PET-OMat-S (machine-learned potential) gives trigonal chromium molybdenum nitride (CrMoN2) (P3m1) an E_f of -0.52 eV per atom.
DFT (PBEsol) gives InSc3O6 (Cm) an electron effective mass of 0.59 m₀.
vdW-DF-cx gives cubic rubidium silver manganese fluoride (Rb2AgMnF6) (Fm-3m) ([111] axis strained uniaxially by +0.8%) a calculated E_gap of 0.00 eV.
DFT (PBEsol) predicts that Ti2CN (R-3m) (-0.8% uniaxial strain along [0001]) has a mean atomic volume of 9.6 Å3/atom.
DFT (PBEsol) predicts that Pb3SnTi2O9 (Cmm2) has a D_calc of 8.372 g cm⁻³, a nearest-neighbor distance averaged over all atoms of 2.030 Å, an a-axis length of 5.577 Å, a lattice constant b of 16.73 Å, a lattice parameter c of 4.166 Å and a ⟨d⟩ from the Sn site to its 6 NNs of 2.063 Å.
GW (G0W0 from PBE) gives Al3P2As (P3m1) a calculated E_gap of 2.01 eV.
RPBE predicts that trigonal Ga2NP (P3m1) has an average DOS within approximately ±0.2 eV of the Fermi level of 0.075 states/eV per atom.
WC gives Ga6PAs5 (Cm) a calculated lowest direct bandgap of 0.609 eV.
MACE-MPA-0 (machine-learned potential) gives rhombohedral cobalt vanadium nitride (CoVN2) (R-3m) (remark: without LO-TO splitting) a highest-frequency Γ mode without LO–TO splitting of 352 cm-1.
PET-MAD-S 1.6 (machine-learned potential) predicts that a sheet of BiSbSeTe2 (+4% biaxial strain in its plane) (remark: without LO-TO splitting) has a highest-frequency Γ mode without LO–TO splitting of 175 cm-1.
DFT (PBE) gives monoclinic CdO3Si (C2/m) (-4.5% (100) biaxial strain) (remark: doubtful) a harmonic average of the effective mass of holes over crystal directions of 1.967 m₀ and a ΔE vs. the undeformed cell of 31.17 meV/atom.
PET-OMAD-S (machine-learned potential) predicts that orthorhombic As2I2Na3P (Fmm2) has a bulk modulus B_0 of 11 GPa.
optB88-vdW predicts that monoclinic molybdenum rhenium selenide (MoReSe4) (P2_1/m) has a calculated E_gap of 0.00 eV.
DFT (PBE) gives wurtzite AlP (P63mc) (+3% uniaxial strain along [1-100], other dimensions held) a nearest-neighbor distance averaged over all atoms of 2.404 Å, a shortest bond length from P to its first coordination sphere of 2.404 Å and a largest P–ligand distance in the first coordination shell of 2.423 Å.
PET-OMat-S (machine-learned potential) gives ζ′-Ag2Ga (+1% (0001) biaxial strain) a mean atomic volume of 17.5 Å3/atom.
DFT-LDA predicts that a sheet of Nb2Se3Te (+2% biaxial strain in its plane) has a calculated E_gap of 0.00 eV.